DFT results

| Crystal | Symmetry | Method | V/N [Å3/atom] |
|---|---|---|---|
| trigonal F₆GdY | P3̄, trigonal | r2SCAN | 14 |